Computed values

clean Mo(110), surface Mo atom (bonded to H and 10 Mo; level with the adsorbate-free surface's top heavy atom; one of 2 alike) beside the adsorbed product of the step SiHMe3 → SiMe3* + H*, coverage 0.89 per nm² / RPBE ΔSCF on r²SCAN+rVV10 geometries (remark: its lab check passed, but had no case like this; the product may have lower forms) / Mo 3d5/2 binding energy (referenced to the Fermi level, calibrated to one measured line): 227.69 eV / Mo 3d5/2 core-level shift with respect to the substrate line: -0.21 eV
amorphous HfO₂ with 6.7 OH groups/nm², Mo atom (in ClMoO2; bonded to 2 O and Cl, and to 2 O of the surface) of the adsorbed product of the step O-H* + MoO2Cl2 → O-MoO2Cl* + HCl, coverage 0.84 per nm² / r²SCAN ΔSCF on r²SCAN+rVV10 geometries (remark: its lab check passed, but had no case like this; one small patch, and a learned potential made the glass; its calibration, in a metal, may not carry over; the product may have lower forms; less sure, as electrons probably drifted into a level that the hole pulls down; functionals disagree widely; less sure for a transition metal in a compound) / binding energy Eb of the molybdenum 3d5/2 level with respect to the vacuum level of the surface without adsorbates (calibrated to one measured line): 236.96 eV